Simulation summary

| crystal | symmetry | experiment | functional | remark | result |
|---|---|---|---|---|---|
| MgCdGa4O8 | F-43m, #216 | - | PBEsol | - | Voigt–Reuss–Hill shear modulus 64.56 GPa; Hill-averaged Young's modulus 172.3 GPa; elastic modulus C11 222.7 GPa; elastic modulus C12 149.1 GPa; elastic modulus C44 94.04 GPa |
| CoPd3GeSi3 | Pm, #6 | - | PET-OMat-S (machine-learned potential) | - | Voigt–Reuss–Hill shear modulus 54.24 GPa; Hill-averaged Young's modulus 145.1 GPa; Poisson's ratio (Voigt–Reuss–Hill average) 0.337; polycrystalline P-wave velocity 5.379 km s⁻¹; polycrystalline transverse sound velocity 2.666 km s⁻¹; elastic Debye temperature θD 364.9 K |
| Al3P2As | I-4m2 | - | PET-OMat-S (machine-learned potential) | - | Voigt–Reuss–Hill shear modulus 43.92 GPa; Hill-averaged Young's modulus 110.7 GPa; elastic modulus C11 144.7 GPa; elastic modulus C12 30.47 GPa; elastic modulus C13 56.76 GPa; elastic modulus C33 116.6 GPa |
| PtNi3GeSi3 | Pm, #6 | - | SevenNet-0 (machine-learned potential) | - | Voigt–Reuss–Hill shear modulus 36.16 GPa; Hill-averaged Young's modulus 100.6 GPa |
| Bi2RuFeO6 | R3, #146 | - | SevenNet-l3i5 (machine-learned potential) | - | Voigt–Reuss–Hill shear modulus 37.42 GPa; Hill-averaged Young's modulus 100.3 GPa; elastic modulus C11 193.0 GPa; elastic modulus C12 120.2 GPa; elastic modulus C13 76.74 GPa; elastic modulus C33 100.8 GPa |
| TaWMoP3 | P3m1, #156 | - | PET-MAD-S 1.6 (machine-learned potential) | - | Voigt–Reuss–Hill shear modulus 120.5 GPa; Hill-averaged Young's modulus 301.9 GPa; elastic modulus C11 313.0 GPa; elastic modulus C12 106.5 GPa; elastic modulus C13 150.7 GPa; elastic modulus C33 420.2 GPa |
| Pb3S2Se | P-3m1, #164 | - | MACE-MPA-0 (machine-learned potential) | - | Voigt–Reuss–Hill shear modulus 23.70 GPa; Hill-averaged Young's modulus 60.94 GPa; elastic modulus C11 77.16 GPa; elastic modulus C12 27.55 GPa; elastic modulus C13 37.32 GPa; elastic modulus C33 67.97 GPa |
| In2GaSb3 | I-4m2, #119 | - | PBEsol | doubtful | Voigt–Reuss–Hill shear modulus 21.47 GPa; Hill-averaged Young's modulus 55.61 GPa; elastic modulus C11 75.41 GPa; elastic modulus C12 25.14 GPa; elastic modulus C13 34.79 GPa; elastic modulus C33 66.64 GPa |
| TiMo2NbCo8 | P3m1, #156 | - | SevenNet-l3i5 (machine-learned potential) | - | Voigt–Reuss–Hill shear modulus 71.50 GPa; Hill-averaged Young's modulus 194.6 GPa; elastic modulus C11 356.2 GPa; elastic modulus C12 175.9 GPa; elastic modulus C13 172.0 GPa; elastic modulus C33 341.9 GPa |
| Zr3MoN4 | Cmmm, #65 | - | PET-OMat-S (machine-learned potential) | - | Voigt–Reuss–Hill shear modulus 112.9 GPa; Hill-averaged Young's modulus 294.8 GPa; Poisson's ratio (Voigt–Reuss–Hill average) 0.306; polycrystalline P-wave velocity 7.279 km s⁻¹; polycrystalline transverse sound velocity 3.849 km s⁻¹; elastic Debye temperature θD 566.0 K |
| RhAl3 | P-6m2, #187 | - | PET-OMat-S (machine-learned potential) | - | Voigt–Reuss–Hill shear modulus 17.50 GPa; Hill-averaged Young's modulus 49.68 GPa; elastic modulus C11 152.2 GPa; elastic modulus C12 83.93 GPa; elastic modulus C13 61.98 GPa; elastic modulus C33 210.9 GPa |
| Sn3C2Ge | P3m1, #156 | - | PET-OMAD-S (machine-learned potential) | - | Voigt–Reuss–Hill shear modulus 37.13 GPa; Hill-averaged Young's modulus 97.75 GPa; elastic modulus C11 132.8 GPa; elastic modulus C12 58.85 GPa; elastic modulus C13 63.99 GPa; elastic modulus C33 163.1 GPa |
| Sn2SSe | P4/mmm, #123 | - | PBE | - | Voigt–Reuss–Hill shear modulus 29.78 GPa; Hill-averaged Young's modulus 74.73 GPa; elastic modulus C11 88.57 GPa; elastic modulus C12 50.36 GPa; elastic modulus C13 13.37 GPa; elastic modulus C33 125.2 GPa |
| Ta3MoVC5 | R3m, #160 | - | PET-OMAD-S (machine-learned potential) | - | Voigt–Reuss–Hill shear modulus 157.3 GPa; Hill-averaged Young's modulus 403.0 GPa; elastic modulus C11 508.8 GPa; elastic modulus C12 186.0 GPa; elastic modulus C13 228.8 GPa; elastic modulus C33 452.2 GPa |
| NaYOS | Pmm2, #25 | - | SevenNet-0+D3(BJ) (machine-learned potential) | - | Voigt–Reuss–Hill shear modulus 9.46 GPa; Hill-averaged Young's modulus 26.47 GPa; Poisson's ratio (Voigt–Reuss–Hill average) 0.400; polycrystalline P-wave velocity 4.380 km s⁻¹; polycrystalline transverse sound velocity 1.790 km s⁻¹; elastic Debye temperature θD 213.7 K |
| FeCoGeSi | P2_1, #4 | - | PET-OMat-S (machine-learned potential) | - | Voigt–Reuss–Hill shear modulus 93.86 GPa; Hill-averaged Young's modulus 239.2 GPa; Poisson's ratio (Voigt–Reuss–Hill average) 0.274; polycrystalline P-wave velocity 6.292 km s⁻¹; polycrystalline transverse sound velocity 3.509 km s⁻¹; elastic Debye temperature θD 511.8 K |
| cubic aluminium nitride | F-43m, #216 | AlN (P63mc): shear modulus = 131 GPa, Young's modulus = 350 GPa (typical value) | PBE | - | Voigt–Reuss–Hill shear modulus 121.2 GPa; Hill-averaged Young's modulus 300.8 GPa; elastic modulus C11 282.3 GPa; elastic modulus C12 148.7 GPa; elastic modulus C44 180.6 GPa |
| CdMnTe2 | R-3m | - | MACE-MPA-0 (machine-learned potential) | - | Voigt–Reuss–Hill shear modulus 18.63 GPa; Hill-averaged Young's modulus 49.35 GPa; elastic modulus C11 70.09 GPa; elastic modulus C12 27.61 GPa; elastic modulus C13 37.97 GPa; elastic modulus C33 76.55 GPa |
| Hg4SSeTe2 | P4/mmm, #123 | - | SevenNet-l3i5 (machine-learned potential) | - | Voigt–Reuss–Hill shear modulus 13.70 GPa; Hill-averaged Young's modulus 37.64 GPa; elastic modulus C11 69.46 GPa; elastic modulus C12 39.41 GPa; elastic modulus C13 40.54 GPa; elastic modulus C33 66.32 GPa |
| CoPtNi2Si4 | Pm | - | SevenNet-l3i5 (machine-learned potential) | - | Voigt–Reuss–Hill shear modulus 50.22 GPa; Hill-averaged Young's modulus 136.8 GPa; Poisson's ratio (Voigt–Reuss–Hill average) 0.362; polycrystalline P-wave velocity 5.441 km s⁻¹; polycrystalline transverse sound velocity 2.532 km s⁻¹; elastic Debye temperature θD 362.7 K |
| Co9Pd | Amm2, #38 | - | PET-OMat-S (machine-learned potential) | - | Voigt–Reuss–Hill shear modulus 85.27 GPa; Hill-averaged Young's modulus 216.9 GPa; Poisson's ratio (Voigt–Reuss–Hill average) 0.272; polycrystalline P-wave velocity 5.398 km s⁻¹; polycrystalline transverse sound velocity 3.021 km s⁻¹; elastic Debye temperature θD 445.9 K |
| NbP | P-6m2 | - | PET-OMAD-S (machine-learned potential) | - | Voigt–Reuss–Hill shear modulus 100.6 GPa; Hill-averaged Young's modulus 253.3 GPa; elastic modulus C11 239.8 GPa; elastic modulus C12 107.5 GPa; elastic modulus C13 144.5 GPa; elastic modulus C33 355.5 GPa |
| InGaSe2 | P6_3mc, #186 | - | PET-OMAD-S+D3(BJ) (machine-learned potential) | - | Voigt–Reuss–Hill shear modulus 16.23 GPa; Hill-averaged Young's modulus 42.20 GPa; elastic modulus C11 75.76 GPa; elastic modulus C12 26.92 GPa; elastic modulus C13 15.13 GPa; elastic modulus C33 57.16 GPa |
| In2GaAlSb4 | R3m, #160 | - | PBEsol | - | Voigt–Reuss–Hill shear modulus 23.48 GPa; Hill-averaged Young's modulus 60.36 GPa; elastic modulus C11 81.37 GPa; elastic modulus C12 32.14 GPa; elastic modulus C13 26.34 GPa; elastic modulus C33 88.93 GPa |
| ZrMoSi | P-62m, #189 | - | MACE-MPA-0 (machine-learned potential) | - | Voigt–Reuss–Hill shear modulus 94.21 GPa; Hill-averaged Young's modulus 244.0 GPa; elastic modulus C11 330.8 GPa; elastic modulus C12 151.6 GPa; elastic modulus C13 134.7 GPa; elastic modulus C33 288.9 GPa |
| In2NTe | R-3m, #166 | - | PET-OMat-S (machine-learned potential) | - | Voigt–Reuss–Hill shear modulus 19.64 GPa; Hill-averaged Young's modulus 54.19 GPa; elastic modulus C11 103.7 GPa; elastic modulus C12 76.03 GPa; elastic modulus C13 46.56 GPa; elastic modulus C33 128.5 GPa |
| Ta2S5 | Pbam | - | PET-MAD-S 1.6 (machine-learned potential) | - | Voigt–Reuss–Hill shear modulus 13.19 GPa; Hill-averaged Young's modulus 32.22 GPa; total energy with respect to the C2/m structure 3.86 meV per atom; Poisson's ratio (Voigt–Reuss–Hill average) 0.222; polycrystalline P-wave velocity 2.815 km s⁻¹; polycrystalline transverse sound velocity 1.684 km s⁻¹ |
| HfSiC2 | P3m1, #156 | - | PET-OMat-S (machine-learned potential) | - | Voigt–Reuss–Hill shear modulus 48.21 GPa; Hill-averaged Young's modulus 131.5 GPa; elastic modulus C11 272.1 GPa; elastic modulus C12 100.3 GPa; elastic modulus C13 91.48 GPa; elastic modulus C33 347.1 GPa |
| In3GaP4 | P-43m, #215 | - | PET-OMat-S (machine-learned potential) | - | Voigt–Reuss–Hill shear modulus 33.65 GPa; Hill-averaged Young's modulus 85.58 GPa; elastic modulus C11 92.21 GPa; elastic modulus C12 47.58 GPa; elastic modulus C44 44.32 GPa; Poisson's ratio (Voigt–Reuss–Hill average) 0.272 |
| Mo6RhPt | P4/mmm | - | PET-MAD-S 1.6 (machine-learned potential) | - | Voigt–Reuss–Hill shear modulus 58.57 GPa; Hill-averaged Young's modulus 161.9 GPa; elastic modulus C11 262.1 GPa; elastic modulus C12 210.2 GPa; elastic modulus C13 213.7 GPa; elastic modulus C33 255.2 GPa |
| Hg2Zn2S3Se | P3m1, #156 | - | r2SCAN | - | Voigt–Reuss–Hill shear modulus 21.40 GPa; Hill-averaged Young's modulus 57.59 GPa; elastic modulus C11 85.79 GPa; elastic modulus C12 46.67 GPa; elastic modulus C13 44.29 GPa |
| MoSiAs | P4/nmm, #129 | - | PET-OMAD-S (machine-learned potential) | - | Voigt–Reuss–Hill shear modulus 67.16 GPa; Hill-averaged Young's modulus 176.9 GPa; elastic modulus C11 198.4 GPa; elastic modulus C12 150.8 GPa; elastic modulus C13 119.9 GPa; elastic modulus C33 277.7 GPa |